First-principles data

[SevenNet-0 (machine-learned potential)] Ga3AlN4 (Cm): volume = 11.4 Å³ per atom